Calculated properties

With r²SCAN, we obtain for an O atom (bonded to 2 Ga and 1 Zn; 3.53 Å from the defect) at interstitial H (charge +1; as a hydroxyl; nearest metals Ga at 2.5 Å, Zn at 2.5 Å, Zn at 2.5 Å, Zn at 2.6 Å and Ga at 3.0 Å) in InGaZnO4 (amorphous) (remark: not checked against measurements; a learned potential made the glass; without the cell's charged background, about 0.2 eV higher per unit of positive charge; with the core hole its sign may differ) an initial-state O 1s binding-energy shift (relative to its element's mean in the defect-free film) of 0.45 eV and an initial-state O 1s binding-energy shift (relative to the same atom without the defect) of -0.02 eV.